* hexagonal vanadium silicide VSi2 (P6222, No. 180), B at an interstitial site (B_i), under 1 bar each of B2H6 and H2, if no compound forms: PBEsol on rescaled r2SCAN geometries (remark: not checked against measurements; beyond the dilute limit, so only a formal value) log₁₀ ceq (dissolved B atoms per host atom, T = 800 °C) -1.1
* cubic Ta (Im-3m, No. 229), vacancy-trapped boron, vacancies in equilibrium, under 1 bar each of B2H6 and H2, if no compound forms: r2SCAN+rVV10 on rescaled r2SCAN geometries (remark: not checked against measurements; beyond the dilute limit, so only a formal value) log₁₀ ceq (dissolved B atoms per host atom, T = 800 °C) -0.6
* tetragonal tantalum nitride Ta4N5 (I4/m, No. 87), B at an interstitial site (B_i), under 1 bar each of B2H6 and H2, if no compound forms: PBEsol on rescaled r2SCAN geometries (remark: not checked against measurements) log₁₀ ceq (dissolved B atoms per host atom, T = 100 °C) -31.4, log₁₀ ceq (dissolved B atoms per host atom, T = 400 °C) -15.3, log₁₀ ceq (dissolved B atoms per host atom, T = 800 °C) -7.7